| Crystal | Symmetry | Case | experiment | Functional | Remark | Result |
|---|---|---|---|---|---|---|
| gamma-Si3N4 | Fd-3m, no. 227 | - | Si3N4 (amorphous): refractive index = 2.05 (infrared) | HSE06+BSE | - | index of refraction at 589 nm (excitons included) 2.264 |
| Zr2Ag3 | P4/nmm, no. 129 | (100)-plane biaxial strain: +2%, cell clamped out of plane | - | DFT-r2SCAN | - | average nearest-neighbour interatomic distance 2.933 Å; distance from silver to the closest atom in its first coordination shell 2.886 Å; maximum first-shell Ag–neighbour separation r_max 3.585 Å |
| Mo3TiC2Ge2 | P3m1, no. 156 | - | - | DFT-PBEsol | doubtful | density of states within about 0.2 eV of the Fermi energy 0.454 states/eV per atom |
| CsBaBr3 | Pnma, no. 62 | - | - | HISS | - | calculated energy band gap 6.05 eV |